Calculated properties

GaN, Ga-site Mg, in its lowest form at each charge; DD-r2SCAN (remark: not checked against measurements); relaxation volume (charge -1, Fermi level at the valence band top): 3.1 Å³; relaxation volume (charge -1, Fermi level at the conduction band bottom): -3.0 Å³; slope of the formation energy with tensile biaxial strain in the (001) plane (charge -1, Fermi level at the valence band top): -45 meV/%; slope of the formation energy with tensile strain under uniaxial stress along [100] (charge -1, Fermi level at the valence band top): -15 meV/%